At the HSE06 on r2SCAN geometries level, a Ga atom (bonded to 4 O; 2.80 Å from the defect) at interstitial H (charge +1; as a hydroxyl; nearest metals Ga at 2.4 Å, Ga at 2.6 Å, Ga at 2.8 Å, In at 3.1 Å and Zn at 3.1 Å) in amorphous In-Ga-Zn oxide (In:Ga:Zn = 2:1:1) (remark: such values missed their lab check; a learned potential made the glass) shows a quadrupole coupling C_Q of ⁷¹Ga of 21.4 MHz.
According to r2SCAN+rVV10, the band of the symmetric Mo-O stretch of O bonded to Hf and Mo (one mode per cell) at the reacting site before the step O-MoO2Cl* + H2O → O-MoO2(OH)* + HCl (earlier: MoO2Cl2 binds at O-H and loses Cl as HCl) on hydroxylated (1̄11)-oriented monoclinic HfO₂ surface with 2.3 × 10¹⁴ terminal and 2.3 × 10¹⁴ bridging OH per cm² (cell area 1.3 nm²) (remark: such values missed their lab check in r2SCAN+rVV10) has a harmonic wavenumber of 877 cm-1.